Si: silicon with 3 C, 1 O and 1 H added, in charge state −1, structure 8a3379 / DFT-r2SCAN / energy relative to the initial configuration -1.96 eV
Al2O3: the α-Al2O3(0001) surface with 2 Al and 2 F added, and 1 O removed, structure ba6846 / DFT-r2SCAN / energy relative to the initial configuration -0.43 eV
HfO2: polar orthorhombic HfO2 with 1 O, 1 Zr and 1 H added, and 1 Hf removed, in charge state −2, structure b3cae8 / PBEsol / energy relative to the initial configuration 0.01 eV